SiF3(ads) → SiF2(ads) + F(ads) on the Rh(111) surface | RPBE//rev-vdW-DF2 | activation barrier relative to the adsorbed reactant: 1.49 eV
CH2CH(C)O(a) → CH2CHO(a) + C(a) on the molybdenum (321) surface | r2SCAN+rVV10//rev-vdW-DF2 (remark: the same calculation in rev-vdW-DF2 missed its lab check) | activation barrier relative to the adsorbed reactant: 0.60 eV
scission of surface-bound CHCHCHCHC into surface-bound CHCHCH and CHC on the Al/Ni termination of NiAl(110) | optB88-vdW//rev-vdW-DF2 (remark: the same calculation in rev-vdW-DF2 missed its lab check) | activation barrier relative to the adsorbed reactant: 1.30 eV
the reaction CHOH* → COH* + H* on Ni/Si-terminated NiSi(111) | r2SCAN+rVV10//rev-vdW-DF2 (remark: the same calculation in rev-vdW-DF2 missed its lab check) | activation barrier relative to the adsorbed reactant: 1.13 eV